Calculated properties

formula	symmetry	method	result
La2MgSi2Te2	P-3m1	r²SCAN	volume 26.5 Å³ per atom
K3Sc2V3O12	Ia-3d	GGA-PBEsol	density 3.36 g/cm³
Ca2Pd	I4/mmm	r2SCAN+rVV10	density 3.70 g/cm³; energy above competing phases 60 meV/atom; cohesive energy 3.41 eV/atom; states at Fermi level 0.51 per eV per atom
BiHg2BeF7	Pc	HSE06	electronic permittivity 2.80; lowest optical vibration at Γ 26 cm⁻¹; highest vibration at Γ, with the longitudinal shift 926 cm⁻¹